Computed values

At the PBEsol+SOC level, Li₂AcBSe₃S [Cm, No. 8] (remark: doubtful: it includes the strain energy of another functional's geometry) shows an E_mix (ref. Li₂AcBS₄ and Li₂AcBSe₄, both I-42m) of 3.014 meV/atom.